{"formula": "amorphous InGaZnO4 of low density (4.75 g/cm³)", "case": "O atom (bonded to 1 In and 3 Zn at 1.95 to 2.06 Å), defect-free, quenched sample 3", "xc": "HSE06 on r2SCAN geometries", "remark": "such values missed their lab check; a learned potential made the glass", "oxygen-17 quadrupolar coupling C_Q [MHz]": -2.78}